Computed values

DFT-r2SCAN run on an extra Ru atom in amorphous As2Se3, charge +4, Fermi level at mid-gap, mean over cells' lowest sites (remark: not checked against measurements; a learned potential made the glass; the guest binds to a flaw of the glass in some cells) finished: dissolution energy relative to bulk Ru = 2.72 eV, solution energy (atomic Ru reference) = -3.55 eV
r2SCAN+rVV10 on rescaled r2SCAN geometries run on Ta (Im-3m), He trapped at a vacancy, He next to 14 Ta, including the vacancy's formation, He taken from He gas (remark: not checked against measurements) finished: E_sol (no ZPE) = 5.05 eV, ZPE-corrected solution energy (ZPE from r2SCAN) = 5.10 eV
PBE0-D3(BJ) on r2SCAN+rVV10 geometries run on amorphous ZrSiO4, one Ne atom, at one cell's lowest site, centred 2.55 Å from the nearest atom of the undisturbed glass, closest contact Ne to O 2.64 Å (remark: not checked against measurements; a learned potential made the glass) finished: incorporation energy E_inc (free-gas reference, negative means bound) = 0.04 eV
RPBE on r2SCAN geometries run on iridium monosilicide (Pnma), point defect Pt_Si, chemical-potential range limited by precipitation of the pure elements or by vacancies forming spontaneously, without other compounds as competing phases (remark: not checked against measurements) finished: heat of solution of bulk platinum at the Ir-rich limit = 1.45 eV, heat of solution of bulk platinum at the Si-rich limit = 2.78 eV
PBEsol on rescaled r2SCAN geometries run on Ta4N5 (I4/m), point defect F_i, lowest-energy site, F coordinated by 6 N and 3 Ta, relative to gas-phase F2 (remark: not checked against measurements) finished: E_sol (no ZPE) = 0.58 eV, ZPE-corrected solution energy (ZPE from r2SCAN) = 0.62 eV
RPBE on r2SCAN geometries run on rhodium aluminide (Pm-3m), point defect Ni_Al, chemical-potential range limited by precipitation of the pure elements or by vacancies forming spontaneously, without other compounds as competing phases (remark: not checked against measurements) finished: heat of solution of bulk nickel at the Rh-rich limit = -0.31 eV, heat of solution of bulk nickel at the Al-rich limit = 1.28 eV
RPBE on r2SCAN geometries run on tantalum monocarbide (Fm-3m), point defect Be_i (remark: not checked against measurements) finished: dissolution energy of Be, referenced to bulk Be = 3.49 eV
DFT-r2SCAN run on tungsten semicarbide (P-31m), point defect Sb_i (remark: not checked against measurements; a lower, disordered structure isn't counted) finished: dissolution energy of Sb, referenced to bulk Sb = 8.54 eV
PBEsol on r2SCAN geometries run on niobium metal (Im-3m), point defect Be_i (remark: not checked against measurements) finished: dissolution energy of Be, referenced to bulk Be = 2.25 eV
RPBE on r2SCAN geometries run on iridium (Fm-3m), point defect Ca_Ir (remark: not checked against measurements) finished: dissolution energy of Ca, referenced to bulk Ca = 0.78 eV
r2SCAN+rVV10 on rescaled r2SCAN geometries run on scandium trialuminide (Pm-3m), one Br atom captured by the Sc monovacancy, Br coordinated by 12 Al, vacancy formation energy included, Br from HBr releasing H2, removed Sc referenced to elemental Sc (remark: not checked against measurements) finished: E_sol (no ZPE) = 4.70 eV, ZPE-corrected solution energy (ZPE from r2SCAN) = 4.70 eV
DFT-r2SCAN run on cobalt disilicide (Fm-3m), one B atom captured by the Si monovacancy, B coordination: 4 Co + 3 Si, vacancy E_f included, B ref.: B2H6 with H2 evolved, Si ref.: pure element (remark: not checked against measurements) finished: E_sol (no ZPE) = 1.94 eV, dissolution energy including zero-point vibrational energy = 1.58 eV